When tetragonal ThZrSb (I4/mmm, No. 139) is calculated with r²SCAN+rVV10, the E$_{form}$ is -0.80 eV/atom. We ran r²SCAN on BaNb2O6 (P-3) and found that its E$_{form}$ is -3.11 eV/atom. We ran r²SCAN+rVV10 on cubic Hg$_{3}$Te$_{2}$F$_{2}$ (I2$_{1}$3, No. 199) and found that its E$_{form}$ is -0.82 eV/atom. We ran r²SCAN on monoclinic Ba$_{2}$ZnTeO$_{6}$ (C2/m, No. 12) and found that its E$_{form}$ is -2.21 eV/atom.